Simulation summary

| crystal | symmetry | system | functional | remark | result |
|---|---|---|---|---|---|
| ordered Bi2Te1.5S1.5 | R3m | - | r²SCAN | - | electronic dielectric permittivity ε_el (r2SCAN meta-GGA) 19.30 |
| Ti4CN3 | Pm-3m | element: Ti | r2SCAN, harmonic | - | frequency of the lowest-lying optic mode at the Brillouin-zone centre (r²SCAN, imaginary taken as negative) 278 cm-1; max. phonon frequency at q = 0 (r2SCAN, without NAC) 618 cm-1; ω_min at cell-doubling q-points (r2SCAN, negative if imaginary) 158 cm-1; frequency of the most unstable phonon mode from r2SCAN (negative, or 0 if all modes are stable) 0 cm-1; max. phonon freq. (r2SCAN) 692 cm-1; r²SCAN mean phonon frequency 409 cm-1 |
| MoNbS4 | P-6m2 | - | Meep, on r2SCAN | - | wire grid polarizer contrast ratio at 365 nm 27.3 dB; transmittance of the wire-grid polariser at a wavelength of 365 nm 66 % |
| Cu3Hf5 | P4/mmm | - | r²SCAN | the magnetic order is undecided | net magnetization 0.05 μ_B/atom |
| Ho3Ga4 | Immm | - | r2SCAN+rVV10 | 4f moments left out; the magnetic order is undecided | net magnetization 0.09 μ_B/atom |
| VB2O4 | P21/c | - | r2SCAN+U+rVV10 | - | calculated minimum direct band gap 2.97 eV |
| Ra2Ge | Fm-3m | - | r²SCAN | - | square root of the Fermi-surface average of v_F² 2.98 10⁵ m/s |
| Ag2Se3 | Fdd2 | - | TASK | - | calculated direct–fundamental bandgap difference (TASK) 0.27 eV |